Q: What does r2SCAN+rVV10 give for a hexagonal wurtzite Zn0.67Mg0.33O(0001) slab between the Ni-terminated (001) surfaces of two NiAl electrodes shorted together (8 cation planes thick, ordered alloy with zigzag chains of the rarer cation, CsCl-type NiAl strained to fit the film, abrupt single-domain model, at the interface that the polarization points away from) (remark: not checked against measurements)?
A: The areal density of O(film)–Ni(electrode) contacts is 12.2 per nm², the closest O(film)···Ni(electrode) contact is 1.89 Å, the avg. contact length, film O to electrode Ni is 1.96 Å, the areal density of Zn(film)–Ni(electrode) contacts is 7.3 per nm², the closest Zn(film)···Ni(electrode) contact is 2.63 Å and the avg. contact length, film Zn to electrode Ni is 2.77 Å.